Simulation summary

Calculations on thallium-doped GaAs (F-43m) with a dopant concentration of 6.9×10²⁰ atoms/cm³ (3.12% of the gallium replaced) (periodic array of neutral dopants, at the undoped r2SCAN lattice, no spin-orbit coupling) with LAK on r2SCAN geometries (remark: not checked against measurements) yield an undoped-host L-valley offset E_L − E_c of 0.269 eV and a L-valley energy shift with respect to the CB edge due to doping of 0.003 eV.
Calculations on an H atom (of a hydroxyl; nearest O at 0.986 and 1.75 Å; its O has In at 2.19 Å (which has 6 O), In at 2.23 Å (5 O), In at 2.23 Å (5 O)) at interstitial H (charge +1; as a hydroxyl; nearest metals Zn at 2.3 Å, In at 2.6 Å, In at 2.7 Å, In at 2.7 Å and In at 2.8 Å) in amorphous InZnO_x (In/Zn = 2/1) with LAK on r2SCAN geometries (remark: such values missed their lab check, which had only other elements; a learned potential made the glass; the structure isn't a minimum in HSE06) yield a C_Q (e²qQ/h) of ²H of 0.223 MHz and a quadrupolar asymmetry parameter η_Q of 0.06.
With ωB97M-V/SMD//B3LYP-D4, we obtain for the aqueous cleavage of the Si-O bond of Si(OSiH3)(CH3)2-OSiH3 (a cluster model of a low-k organosilicate) by HF with H3PO4 (3 further explicit waters, etchant at 1 mol/L, its parts already together, associative path) (remark: this method missed its lab check) a gas-phase ΔE_el part of the activation Gibbs energy at 25 °C of -22.3 kJ mol⁻¹, an implicit solvation term in ΔG‡ (25 °C) of 35.4 kJ mol⁻¹, a zero-point energy contribution to the Gibbs free energy of activation at 25 °C of 10.7 kJ mol⁻¹, a ΔH‡_thermal (25 °C, excl. ZPE) of -2.1 kJ mol⁻¹ and a ΔG‡ − ΔH‡ at 25 °C (entropic term, −TΔS‡) of 62.0 kJ mol⁻¹.
Calculations on the H–Si complex (H(i)–Si(C)) in diamond (C) (net spin 1 μB at charge 0 and 0 μB at charge -1, in a metastable form at charge -1) with r2SCAN + one-dimensional multiphonon theory with HSE06 coupling (remark: the pair isn't bound at some charges; other routes probably dominate; such values missed their lab check badly, and real capture can be far faster) yield a direct NMP electron capture cross section, 300 K, charge state 0 of 1.4e-20 cm².
With r2SCAN on HSE06 geometries, we obtain for the S–P complex (SO–PSi) in alpha-quartz SiO2 [P3221, No. 154] (charge 0, spin 1/2, about C1 symmetry, nucleus: Si with 4 O at 1.61 to 1.63 Å, 3.09 Å from the atom with the most spin) (remark: this charge is never the stable one; the isotropic part lacks core polarization) a ²⁹Si isotropic hyperfine coupling constant of -17.9 MHz and a ²⁹Si anisotropic hyperfine parameter b (with A∥ = a + 2b) of -1.02 MHz.
With r2SCAN+rVV10, we obtain for a C atom (bonded to 3 H and C; one of 2 alike) of intact adsorbed iPrOH on bare monoclinic HfO2(001) (coverage 0.95 per nm²) (remark: the surface is metastable, as it has a lower form; at best metastable, as a reacted form is lower; a bond of the surface opens) a length of the C–H bond of 1.09 Å, a length of the C–C bond of 1.51 Å and a height along the surface normal, measured from the adsorbate-free slab's topmost heavy atom of 2.5 Å.
Calculations on Sb migration by the vacancy mechanism in RhAl [Pm-3m] (on Al's site, paired with a vacancy of Al) with r²SCAN yield a Bader atomic charge of antimony in the transition-state configuration of 0.54 e, a μ(Sb) at the transition state of 0 μB, a saddle-point relaxation volume of 9.1 Å³, a d_min(Sb-Rh) at the TS of 2.59 Å and a d_min(Sb-Al) at the TS of 3.02 Å.
Calculations on gaseous SnF4(NMe3) (name: tetrafluoro(trimethylamine)tin) with binary-encounter-Bethe (BEB) theory on G0W0 levels//ωB97X-D3(BJ) (remark: not checked against measurements) yield an incident electron energy at maximum ionization cross section of 94 eV.
With PBEsol on HSE06 geometries, we obtain for the F–Cl complex (F(i)–Cl(C)) in 4H-SiC (4H polytype, charge -1, spin 1/2, on the hexagonal site of C, about C1 symmetry, nucleus: Cl with 3 Si at 2.03 to 2.53 Å and 1 F at 2.20 Å, part of the defect, 2.53 Å from the atom with the most spin) an integrated spin magnetization in the atom's Voronoi volume of 0.023 electrons.
With r²SCAN, we obtain for the Ti–Ga complex (TiHf–GaHf) in Hf1 O4 Zr1 [Pc, No. 7] (polar orthorhombic phase, Hf and Zr in alternate (001) planes, charge -1) a Bader charge of one O atom 1.0 Å from the defect center of -1.18 e, a Bader charge of one O atom 1.9 Å from the defect center of -1.31 e, a Bader charge of one O atom 2.4 Å from the defect center of -1.32 e, a ⟨q_Bader⟩ over 2 O atoms at 2.5 Å from the defect centre of -1.29 e, a ⟨q_Bader⟩ over 2 O atoms at 2.8 Å from the defect centre of -1.33 e and a Bader charge of one O atom 3.1 Å from the defect center of -1.32 e.
Calculations on an isolated Sb adatom at the A-type step (square microfacet) of Hf(0001) with transition-state theory on r2SCAN+rVV10 with PBEsol's prefactor (remark: this method missed its lab check on barriers; the slab's magnetism may be an artefact) yield an interlayer mass-transport rate per path, hopping mechanism, downward, at 25 °C of 0.0029 s⁻¹, an interlayer mass-transport rate per path, hopping mechanism, downward, at 100 °C of 2.6 s⁻¹, an interlayer mass-transport rate per path, hopping mechanism, downward, at 250 °C of 6000 s⁻¹ and an interlayer mass-transport rate per path, hopping mechanism, downward, at 400 °C of 440000 s⁻¹.
With r2SCAN on HSE06 geometries, we obtain for the Na–Li complex (NaMg–LiMg) in Mg1 O1 (charge -1, spin 1/2, about Cs symmetry, nucleus: Mg with 6 O at 2.03 to 2.12 Å, 2.11 Å from the atom with the most spin) (remark: HSE06, which gave the structure, may spread the hole too far; the isotropic part lacks core polarization) an isotropic HFCC of magnesium-25 of 3.52 MHz and an anisotropic ²⁵Mg hyperfine coupling constant b (A∥ = a + 2b) of -0.48 MHz.
Calculations on an O vacancy with added N near the interface of orthorhombic HfO2(100) on amorphous SiO2 (0.7 Å into the orthorhombic HfO2 from interface 1) with r²SCAN (remark: one site in one model; the defect moves or rebonds away from this site; includes a wider rearrangement of the stack; its depth differs with its charge; the same calculation in HSE06 missed its lab check) yield a (+5/+3) charge transition level above the VBM of orthorhombic HfO2 of 0.99 eV.
With r2SCAN+rVV10, we obtain for polar orthorhombic Hf0.75Zr0.25O2 (space group 29) with a cation-site Ge fraction of 6.25% (stress-free, one quasi-random Hf23Zr7Ge2O64 cell, uniform polarization reversal through the tetragonal structure) (remark: not checked against measurements) a ΔE_sw (switching barrier) of 36.7 meV per formula unit, an end-point energy difference of the switching path (final minus initial) at fixed dopant arrangement of 8.2 meV per formula unit and a P_sp (half the switching charge along c) of 44.9 μC cm⁻².
With r2SCAN on r2SCAN+rVV10 geometries, we obtain for the reaction Zn-O + H2S → Zn-SH + H-O of one molecule with one Zn-O bond in glassy InGaZnO4 (at one 2 Å bond picked for a low transition state, with the attacked Zn bonded to 4 O, and the leaving O to 1 Ga, 2 Zn and 1 In at angles of 111°, 120° and 122° to the bond) (remark: not checked against measurements; a learned potential made the glass; other bonds change too; the search is unsure in glasses with a metal) a pre-reactive complex energy relative to the separated reactants (free molecule and empty glass) of 2.06 eV.
Calculations on the sublimation Os2(C5Me5)2H4(s) → Os2(C5Me5)2H4(g) (molecular crystal, space group P2/c, 2 formula units per primitive cell) with r2SCAN-D4//rev-vdW-DF2 (remark: the same calculation in rev-vdW-DF2 missed its lab check on differences between like compounds) yield an energy of sublimation in the static-lattice approximation of 122.9 kJ mol⁻¹, a molar enthalpy of sublimation at T = 298 K of 123.1 kJ mol⁻¹ and a static sublimation energy (D4 dispersion term only) of 89.3 kJ mol⁻¹.